According to PET-OMat-S (machine-learned potential), a neutral Te vacancy (next to 2 Nd and 4 Te) in a sheet of NdLaTe6 (32-atom cell, from the pure elements) has a formation enthalpy of 0.5 eV.
According to GGA-PBEsol, orthorhombic ZnGeAsP in I212121, #24 has a bulk elastic modulus of 76 GPa.
According to SCAN, a neutral Si vacancy (site 8 of 8) in GeSi8C3 in P3m1 (36-atom cell, from the pure elements) (remark: doubtful: it includes the strain energy of another functional's geometry) has a formation enthalpy of 0.0 eV.
At the MEAM (force field) level, the L12 Pt3Ni (111) surface in Pm-3m, #221 (thickness t = 4.5 Å) (remark: not the ground state) shows a surface energy σ of 1.7 J/m^2.
According to PBEsol+D4, a (10-10)-oriented film of MgTe (approximately 7 Å thick, with S on the outermost Te sites) has a calculated Eg of 1.4 eV.
At the GGA-PBE level, the (11-20) surface of HfNbCN in R3m (9.6 Å film) (remark: doubtful) shows a D(E) averaged from about 0.2 eV below to about 0.2 eV above EF of 0.292 states/eV per atom.
At the PBE+D3(BJ) level, the tetragonal LaCuAl3 (100) surface in I4mm, #107 (thickness t = 6.5 Å) shows a work function of 3.8 eV.
At the GGA-PBEsol level, wurtzite CdO in P63mc shows a cell parameter a of 3.638 angstrom and a c of 5.687 angstrom.
According to rev-vdW-DF2, TaWMo2P4 in Pmm2 (under -0.8% of biaxial strain in the (001) plane (on the ordered crystal's own axes)) has a D(E) averaged from about 0.4 eV below to about 0.4 eV above EF of 0.378 states/eV per atom.
According to MACE-MPA-0 (machine-learned potential), orthorhombic TaTiZnSi in Fmmm, #69 has a Voigt–Reuss–Hill shear modulus of 50.45 GPa, a VRH Young's modulus of 137.7 GPa and a maximum zone-centre vibrational frequency of the computational cell of 316.3 cm^-1.
According to GGA-PBEsol, the monoclinic SnGe2SeTe2 (010) surface in Cm, #8 (thickness t = 8.3 Å) has an electron affinity of 4.1 eV.
According to MACE-MPA-0 (machine-learned potential), neutral interstitial Li (Li_i) in antifluorite Na2Te (24-atom supercell, Te-rich conditions) has a formation enthalpy of -0.1 eV.
According to GGA-PBEsol, orthorhombic ScInN2 in Pmmn, #59 has a hole effective mass mh* harmonically averaged over directions of 0.569 m0.
At the HSE level, neutral interstitial H (H_i) in zinc-blende SiGe (54-atom supercell) (remark: doubtful: the step to a band edge, which was taken from another method's bands, may not hold here) shows a calculated largest spacing between adjacent energy levels near the Fermi level of 0.380 eV and a calculated energy gap between occupied and unoccupied states of 0.000 eV. Measurements on Si0.5Ge0.5 (alloy, amorphous) find an optical gap of 1.45 eV (film, hydrogenated a-Si,Ge:H, about 50 at.% Ge, glow discharge, Tauc plot).
At the GGA-PBE level, the zinc-blende AlAs (110) surface (thickness t = 10.0 Å) shows an electron affinity of 4.5 eV. As measured, AlAs (F-43m) has an electron affinity of 3.5 eV (approximate value).
According to revPBE, a (110)-oriented film of Rh (approximately 13 Å thick, with Ag on the outermost Rh sites) has a D(E) averaged from about 0.2 eV below to about 0.2 eV above EF of 1.139 states/eV per atom.
According to PBE+D3(BJ), hexagonal MoPI in P63mc, #186 has an elastic modulus C33 of 151.3 GPa and an elastic modulus C44 of 44.80 GPa.
At the GGA-PBEsol level, the orthorhombic FeCoPt2 (110) surface in Pmmm, #47 (thickness t = 8.8 Å) shows a D(E) averaged from about 0.2 eV below to about 0.2 eV above EF of 0.992 states/eV per atom, a spin polarization near the Fermi level of -55.82 % and a maximum local spin moment of 3.095 μ_B.
According to PBE+D3(BJ), monoclinic Sn2ZnO3 in P21/m, #11 has an atomic volume of 17 Å^3/atom.
At the GGA-PBEsol level, the (010) surface of PdNiSi2 in Pmn21 (10.7 Å film) shows a work function of 4.8 eV.
According to GGA-PBEsol, a (0001) film of Si3N4 (about 7 Å thick) has an electron affinity of 3.8 eV.
At the r²SCAN level, RuIr2NiSi8 in P2/m shows an atomic volume of 15 Å^3/atom.
According to PBE+D3(BJ), a two-dimensional crystal of monoclinic BiSbSeTe2 in C2/m, #12 (2 ML) has an ionization potential (IP) of 4.9 eV.
At the SevenNet-0 (machine-learned potential) level, a neutral O vacancy (4-fold site) in MgPb3O4 in P4mm (32-atom cell, from the pure elements) (remark: doubtful: it includes the strain energy of another functional's geometry) shows a formation enthalpy of 2.8 eV.